First-principles data

formula & symmetry & theory & result \\
\hline
La$_2$Ir$_4$InSi$_3$ & P-4m2 & r2SCAN meta-GGA & plasma frequency ω$_p$ 3.82 eV; rms band velocity at the Fermi level 4.34 ×10⁵ m/s; ρ·λ 15.7 ×10⁻¹⁶ Ω m²; smallest intraband plasma frequency 3.03 eV; largest principal value of ω$_p$ 4.15 eV; figure of merit ρλ along the optimal transport axis 13.7 ×10⁻¹⁶ Ω m² \\
La$_2$CuAg$_3$Sn$_4$ & P-4m2 & r2SCAN meta-GGA & modulus of the copper nuclear quadrupole coupling e²Qq/h 6.11 MHz; max. NQR freq. (Cu) 3.06 MHz \\
Ca5YSe6 & C2/m & r2SCAN+rVV10 & ρλ along the worst axis 40.5 ×10⁻¹⁶ Ω m² \\
MnAuZn$_4$ & P6/mmm & r2SCAN meta-GGA & volume-normalized absorption cross section of a small nanosphere in water (400–700 nm) 13 μm²/μm³; volume-normalized absorption cross section of a small nanosphere in water (700–1350 nm) 4.3 μm²/μm³ \\